3C-carborundum in F-43m, No. 216, niobium-on-silicon substitution, charge state +1, free-carrier scattering neglected, defect concentration 1 × 10²⁰ cm⁻³ by r2SCAN + T-matrix and Boltzmann transport (remark: this method missed its lab check on dopants that give free carriers; may not be converged in the phonon mesh) → lattice thermal conductivity κ$_L$ at 300 K in the mass-only approximation for defect scattering 235 W/m·K